First-principles data

HSE06@PBE gives a free-standing 2D crystal of LiOH (space group P4/nmm, #129) (2-layer slab) an ionization energy of 6.42 eV.

PBE+D3(BJ) predicts that a free-standing 2D crystal of Sn5GeSi6P12 (remark: doubtful) has an ionization energy of 5.54 eV.

HSE06@PBE gives the (11-20) surface of CdZnTe2 (space group P3m1) (9.0 Å film) an ionization energy of 5.86 eV.

DFT (PBE) gives AlN(110) (space group F-43m, #216) (9.3-Å-thick slab) an ionization energy of 5.63 eV. Experimentally, AlN (P63mc) has an ionisation energy of 9.5 eV (air-exposed epitaxial film, unchanged after sputter and anneal, synchrotron ARUPS).

r2SCAN+SOC gives a free-standing 2D crystal of BiTeI (space group P3m1, #156) (2-layer slab) (remark: doubtful) an ionization energy of 6.02 eV.

PBE0@PBE gives a slab cut parallel to the (110) plane of InSb (≈11 Å thick, Sb → P substitution at the outermost Sb sites) an ionization energy of 5.38 eV.

DFT (PBEsol) gives a sheet of WMoSe4 an ionization energy of 5.25 eV.

PBE0@PBE predicts that hexagonal La2O2S(11-20) (space group P-3m1, #164) (10.2-Å-thick slab) has an ionization energy of 5.26 eV.